Mg₂Ti₃O₈ (P6₃mc)
functional: r²SCAN
calculated electronic band gap Eg in the nonpolar reference state: 3.13 eV